Computed values

With vdW-DF-cx, we obtain for O₆Pb₂SnTi [Pmm2, no. 25] (remark: doubtful: it includes the strain energy of another functional's geometry) a formation energy per atom of -2.02 eV per atom.

With PBE+D3(BJ), we obtain for CdI2-type S₂Si [P3̄m1, no. 164] a formation energy per atom of -0.72 eV per atom. In experiments on S2Si (Ibam), the formation enthalpy is -250.6 kJ/mol, or -0.8658 eV/atom (298 K).

With SevenNet-0+D3(BJ) (machine-learned potential), we obtain for ordered CdS₀.₅Se₀.₂₅Te₀.₂₅ [P3m1, no. 156] a formation energy per atom of -0.55 eV per atom.

With GGA-PBE, we obtain for VTa5C6 [P-3m1] (remark: doubtful: it includes the strain energy of another functional's geometry) a formation energy per atom of -0.65 eV per atom.

With PBE+D3, we obtain for Ga₄PbTe₇ [P3̄m1, no. 164] (remark: doubtful: it includes the strain energy of another functional's geometry) a formation energy per atom of -0.22 eV per atom.

Calculations on ordered HfRuAs₀.₅P₀.₅ [P6̄, no. 174] with r2SCAN+rVV10 (remark: doubtful: it includes the strain energy of another functional's geometry) yield a formation energy per atom of -1.01 eV per atom.

Calculations on Mn4Al13P4 [F-43m] with GGA-PBE yield a formation energy per atom of -0.24 eV per atom.

Calculations on CNTaV [P4/mmm, no. 123] with GGA-PBEsol yield a formation energy per atom of -0.87 eV per atom.

With GGA-PBEsol, we obtain for ClFSr [P6₃/mmc, no. 194] a formation energy per atom of -3.25 eV per atom.

Calculations on CuGdO₄Sr [I4mm, no. 107] with LDA yield a formation energy per atom of -2.56 eV per atom.

Calculations on CMoNTa [P3m1, no. 156] with TPSS (remark: doubtful: it includes the strain energy of another functional's geometry) yield a formation energy per atom of -0.49 eV per atom.

Calculations on Cu2S [Cmcm] with SevenNet-l3i5 (machine-learned potential) yield a formation energy per atom of -0.14 eV per atom. When Cu2S (orthorhombic) is measured, the formation enthalpy is -79.5 kJ/mol (298 K).

With WC, we obtain for Fe₃Li₂NbO₈ [R3̄m, no. 166] (remark: not the ground state; doubtful: it includes the strain energy of another functional's geometry) a formation energy per atom of -1.74 eV per atom.

Calculations on BaFe2SnO6 [P4/mmm] with GGA-PBEsol yield a formation energy per atom of -1.61 eV per atom.

With LDA, we obtain for half-Heusler MnPdSb [F4̄3m, no. 216] (FM spin arrangement) a formation energy per atom of -0.06 eV per atom.

With PW91, we obtain for Au₆Rb₄S₅ [P31m, no. 157] a formation energy per atom of -0.66 eV per atom.